Calculated properties

atomic I adsorbed on Al/Rh-terminated RhAl(110) / detailed balance with unit sticking on optB88-vdW//rev-vdW-DF2 (remark: the same calculation in rev-vdW-DF2 missed its lab check on binding energies) / log10 of the desorption rate constant in s⁻¹ at 200 °C: -18.2 / log10 of the desorption rate constant in s⁻¹ at 300 °C: -12.6 / log10 of the desorption rate constant in s⁻¹ at 400 °C: -8.7
SiH3F adsorbed on the (110) facet of tetragonal-phase MoSi2 terminated by molybdenum and silicon / detailed balance with unit sticking on rev-vdW-DF2 (remark: this method missed its lab check on binding energies) / log10 of the desorption rate constant in s⁻¹ at 200 °C: 1.9 / log10 of the desorption rate constant in s⁻¹ at 300 °C: 4.3 / log10 of the desorption rate constant in s⁻¹ at 400 °C: 6.1
AlCl3 adsorbed on Ir(111) / detailed balance with unit sticking on rev-vdW-DF2 (remark: this method missed its lab check on binding energies) / log10 of the desorption rate constant in s⁻¹ at 200 °C: -4.4 / log10 of the desorption rate constant in s⁻¹ at 300 °C: -0.8 / log10 of the desorption rate constant in s⁻¹ at 400 °C: 1.7
Ni(CH2CHCH2)2 adsorbed on δ-Ni2Si(100) (b < a < c setting) with Ni termination / detailed balance with unit sticking on rev-vdW-DF2 (remark: this method missed its lab check on binding energies) / log10 of the desorption rate constant in s⁻¹ at 200 °C: -12.1 / log10 of the desorption rate constant in s⁻¹ at 300 °C: -6.9 / log10 of the desorption rate constant in s⁻¹ at 400 °C: -3.2
AlBr adsorbed on the Al-terminated (110) surface of γ-TiAl / detailed balance with unit sticking on r2SCAN+rVV10//rev-vdW-DF2 (remark: the same calculation in rev-vdW-DF2 missed its lab check on binding energies; the slab's lower magnetic state isn't used) / log10 of the desorption rate constant in s⁻¹ at 200 °C: -13.8 / log10 of the desorption rate constant in s⁻¹ at 300 °C: -8.7 / log10 of the desorption rate constant in s⁻¹ at 400 °C: -5.1
Al(CH2CHCH2)I2 adsorbed on Al/Co-terminated CoAl(110) / detailed balance with unit sticking on rev-vdW-DF2 (remark: this method missed its lab check on binding energies; an adsorbate has partly split; close to its periodic image, so may depend on the cell's size; some starts fell apart, so it may be short-lived) / log10 of the desorption rate constant in s⁻¹ at 200 °C: -18.8 / log10 of the desorption rate constant in s⁻¹ at 300 °C: -12.0 / log10 of the desorption rate constant in s⁻¹ at 400 °C: -7.4
H2O on the Si-terminated PtSi(011) surface (axes b < a < c) / detailed balance with unit sticking on r2SCAN+rVV10//rev-vdW-DF2 (remark: the same calculation in rev-vdW-DF2 missed its lab check on binding energies) / log10 of the desorption rate constant in s⁻¹ at 200 °C: 8.5 / log10 of the desorption rate constant in s⁻¹ at 300 °C: 9.7 / log10 of the desorption rate constant in s⁻¹ at 400 °C: 10.4
CH3CH2CH2CH3 adsorbed on Al/Sc-terminated Al3Sc(111) / detailed balance with unit sticking on r2SCAN+rVV10//rev-vdW-DF2 (remark: the same calculation in rev-vdW-DF2 missed its lab check on binding energies) / log10 of the desorption rate constant in s⁻¹ at 200 °C: 11.6 / log10 of the desorption rate constant in s⁻¹ at 300 °C: 12.2 / log10 of the desorption rate constant in s⁻¹ at 400 °C: 12.6
HCHO on the Si-terminated IrSi(011) surface (axes b < a < c) / detailed balance with unit sticking on optB88-vdW//rev-vdW-DF2 (remark: the same calculation in rev-vdW-DF2 missed its lab check on binding energies) / log10 of the desorption rate constant in s⁻¹ at 200 °C: -0.6 / log10 of the desorption rate constant in s⁻¹ at 300 °C: 2.5 / log10 of the desorption rate constant in s⁻¹ at 400 °C: 4.6
SiClI3 adspecies on the Si termination of C54 TiSi2(111) / detailed balance with unit sticking on optB88-vdW//rev-vdW-DF2 (remark: the same calculation in rev-vdW-DF2 missed its lab check on binding energies) / log10 of the desorption rate constant in s⁻¹ at 200 °C: 9.3 / log10 of the desorption rate constant in s⁻¹ at 300 °C: 10.6 / log10 of the desorption rate constant in s⁻¹ at 400 °C: 11.5
CH3 adsorbate on the Si termination of HfSi(210) (axis convention b < c < a) / detailed balance with unit sticking on RPBE//rev-vdW-DF2 (remark: the same calculation in rev-vdW-DF2 missed its lab check on binding energies) / log10 of the desorption rate constant in s⁻¹ at 200 °C: 3.6 / log10 of the desorption rate constant in s⁻¹ at 300 °C: 5.9 / log10 of the desorption rate constant in s⁻¹ at 400 °C: 7.5
TaBr4 adsorbed on Si-terminated TaSi2(10-12) / detailed balance with unit sticking on rev-vdW-DF2 (remark: this method missed its lab check on binding energies) / log10 of the desorption rate constant in s⁻¹ at 200 °C: -13.9 / log10 of the desorption rate constant in s⁻¹ at 300 °C: -8.3 / log10 of the desorption rate constant in s⁻¹ at 400 °C: -4.4
adsorbed CH3CH2CH3 on Si-terminated Mo5Si3(110) / detailed balance with unit sticking on rev-vdW-DF2 (remark: this method missed its lab check on binding energies) / log10 of the desorption rate constant in s⁻¹ at 200 °C: 11.9 / log10 of the desorption rate constant in s⁻¹ at 300 °C: 12.3 / log10 of the desorption rate constant in s⁻¹ at 400 °C: 12.6
CH2NH* on Ni/Si-terminated NiSi(111) / detailed balance with unit sticking on RPBE//rev-vdW-DF2 (remark: the same calculation in rev-vdW-DF2 missed its lab check on binding energies) / log10 of the desorption rate constant in s⁻¹ at 200 °C: 1.0 / log10 of the desorption rate constant in s⁻¹ at 300 °C: 4.0 / log10 of the desorption rate constant in s⁻¹ at 400 °C: 6.0
CH3CH2CH3 on a ScSi(010) surface terminated by both Sc and Si atoms (indexed with c < a < b) / detailed balance with unit sticking on optB88-vdW//rev-vdW-DF2 (remark: the same calculation in rev-vdW-DF2 missed its lab check on binding energies; the program warned about an electronic state) / log10 of the desorption rate constant in s⁻¹ at 200 °C: 10.6 / log10 of the desorption rate constant in s⁻¹ at 300 °C: 11.5 / log10 of the desorption rate constant in s⁻¹ at 400 °C: 12.2
H2 adsorbed on the Co(0001) surface / detailed balance with unit sticking on r2SCAN+rVV10//rev-vdW-DF2 (remark: the same calculation in rev-vdW-DF2 missed its lab check on binding energies) / log10 of the desorption rate constant in s⁻¹ at 200 °C: 11.1 / log10 of the desorption rate constant in s⁻¹ at 300 °C: 11.6 / log10 of the desorption rate constant in s⁻¹ at 400 °C: 11.9
HCl adsorbed on Si-terminated TiSi(210) (axes b < c < a) / detailed balance with unit sticking on optB88-vdW//rev-vdW-DF2 (remark: the same calculation in rev-vdW-DF2 missed its lab check on binding energies) / log10 of the desorption rate constant in s⁻¹ at 200 °C: 9.7 / log10 of the desorption rate constant in s⁻¹ at 300 °C: 10.5 / log10 of the desorption rate constant in s⁻¹ at 400 °C: 11.0
Ni(acac)2 adsorbed on Ni(111), acac: acetylacetonate / detailed balance with unit sticking on r2SCAN+rVV10//rev-vdW-DF2 (remark: the same calculation in rev-vdW-DF2 missed its lab check on binding energies; its magnetic state may differ from rev-vdW-DF2's) / log10 of the desorption rate constant in s⁻¹ at 200 °C: -10.7 / log10 of the desorption rate constant in s⁻¹ at 300 °C: -5.2 / log10 of the desorption rate constant in s⁻¹ at 400 °C: -1.3
atomic Br on Mo(321) / detailed balance with unit sticking on rev-vdW-DF2 (remark: this method missed its lab check on binding energies) / log10 of the desorption rate constant in s⁻¹ at 200 °C: -30.6 / log10 of the desorption rate constant in s⁻¹ at 300 °C: -22.8 / log10 of the desorption rate constant in s⁻¹ at 400 °C: -17.4
HCN adsorbed on Si-terminated CoSi2(111) / detailed balance with unit sticking on RPBE//rev-vdW-DF2 (remark: the same calculation in rev-vdW-DF2 missed its lab check on binding energies) / log10 of the desorption rate constant in s⁻¹ at 200 °C: 10.2 / log10 of the desorption rate constant in s⁻¹ at 300 °C: 11.4 / log10 of the desorption rate constant in s⁻¹ at 400 °C: 12.2
adsorbed SiH3I on the Ru/Si-terminated (110) surface of CsCl-type RuSi / detailed balance with unit sticking on rev-vdW-DF2 (remark: this method missed its lab check on binding energies; a pose with a barely broken bond is lower; some starts fell apart, so it may be short-lived) / log10 of the desorption rate constant in s⁻¹ at 200 °C: -1.8 / log10 of the desorption rate constant in s⁻¹ at 300 °C: 1.4 / log10 of the desorption rate constant in s⁻¹ at 400 °C: 3.6
Si(CH3)3(N(CH3)2) on W(110) / detailed balance with unit sticking on optB88-vdW//rev-vdW-DF2 (remark: the same calculation in rev-vdW-DF2 missed its lab check on binding energies) / log10 of the desorption rate constant in s⁻¹ at 200 °C: 6.5 / log10 of the desorption rate constant in s⁻¹ at 300 °C: 8.6 / log10 of the desorption rate constant in s⁻¹ at 400 °C: 10.0
CH3CH2CH3 adsorbed on Al-terminated θ-CuAl2(001) / detailed balance with unit sticking on rev-vdW-DF2 (remark: this method missed its lab check on binding energies) / log10 of the desorption rate constant in s⁻¹ at 200 °C: 12.4 / log10 of the desorption rate constant in s⁻¹ at 300 °C: 12.7 / log10 of the desorption rate constant in s⁻¹ at 400 °C: 13.0
H2O adsorbed on the Cu(111) surface / detailed balance with unit sticking on optB88-vdW//rev-vdW-DF2 (remark: the same calculation in rev-vdW-DF2 missed its lab check on binding energies) / log10 of the desorption rate constant in s⁻¹ at 200 °C: 11.5 / log10 of the desorption rate constant in s⁻¹ at 300 °C: 11.9 / log10 of the desorption rate constant in s⁻¹ at 400 °C: 12.2
O3 adsorbed on the Rh(211) surface / detailed balance with unit sticking on r2SCAN+rVV10//rev-vdW-DF2 (remark: the same calculation in rev-vdW-DF2 missed its lab check on binding energies; some starts fell apart, so it may be short-lived; the slab's lower magnetic state isn't used) / log10 of the desorption rate constant in s⁻¹ at 200 °C: -19.6 / log10 of the desorption rate constant in s⁻¹ at 300 °C: -13.5 / log10 of the desorption rate constant in s⁻¹ at 400 °C: -9.2
Co(CO)3(NO) adsorbed on Co/Si-terminated CoSi(100) / detailed balance with unit sticking on rev-vdW-DF2 (remark: this method missed its lab check on binding energies; a pose with a barely broken bond is lower; some starts fell apart, so it may be short-lived) / log10 of the desorption rate constant in s⁻¹ at 200 °C: -1.0 / log10 of the desorption rate constant in s⁻¹ at 300 °C: 2.5 / log10 of the desorption rate constant in s⁻¹ at 400 °C: 4.9
Al(CH3CH(CH2)CH3)2Cl adsorbed on a (110)-oriented, aluminum-terminated Al3Ta substrate / detailed balance with unit sticking on r2SCAN+rVV10//rev-vdW-DF2 (remark: the same calculation in rev-vdW-DF2 missed its lab check on binding energies; a pose with a barely broken bond is lower; some starts fell apart, so it may be short-lived) / log10 of the desorption rate constant in s⁻¹ at 200 °C: -0.9 / log10 of the desorption rate constant in s⁻¹ at 300 °C: 2.5 / log10 of the desorption rate constant in s⁻¹ at 400 °C: 4.9
HCHO adsorbed on the Pt(111) surface / detailed balance with unit sticking on optB88-vdW//rev-vdW-DF2 (remark: the same calculation in rev-vdW-DF2 missed its lab check on binding energies) / log10 of the desorption rate constant in s⁻¹ at 200 °C: 11.2 / log10 of the desorption rate constant in s⁻¹ at 300 °C: 12.2 / log10 of the desorption rate constant in s⁻¹ at 400 °C: 12.9
cyclo[CH2CH2CH2CHCH] adsorbed on Ru(10-15) / detailed balance with unit sticking on rev-vdW-DF2 (remark: this method missed its lab check on binding energies) / log10 of the desorption rate constant in s⁻¹ at 200 °C: -3.2 / log10 of the desorption rate constant in s⁻¹ at 300 °C: 0.4 / log10 of the desorption rate constant in s⁻¹ at 400 °C: 2.9
SiCl3OCH(CH2N(CH3)2)(CH3) adsorbed on Si-terminated NiSi2(111) / detailed balance with unit sticking on optB88-vdW//rev-vdW-DF2 (remark: the same calculation in rev-vdW-DF2 missed its lab check on binding energies) / log10 of the desorption rate constant in s⁻¹ at 200 °C: 6.3 / log10 of the desorption rate constant in s⁻¹ at 300 °C: 8.4 / log10 of the desorption rate constant in s⁻¹ at 400 °C: 9.9
CH2CO adsorbed on Si-terminated MnP-type RhSi(011) (axes b < a < c) / detailed balance with unit sticking on RPBE//rev-vdW-DF2 (remark: the same calculation in rev-vdW-DF2 missed its lab check on binding energies) / log10 of the desorption rate constant in s⁻¹ at 200 °C: 9.8 / log10 of the desorption rate constant in s⁻¹ at 300 °C: 11.2 / log10 of the desorption rate constant in s⁻¹ at 400 °C: 12.2
adsorbed SiI4 on Si-terminated NbSi2(10-12) / detailed balance with unit sticking on optB88-vdW//rev-vdW-DF2 (remark: the same calculation in rev-vdW-DF2 missed its lab check on binding energies; some starts fell apart, so it may be short-lived) / log10 of the desorption rate constant in s⁻¹ at 200 °C: 7.0 / log10 of the desorption rate constant in s⁻¹ at 300 °C: 8.6 / log10 of the desorption rate constant in s⁻¹ at 400 °C: 9.7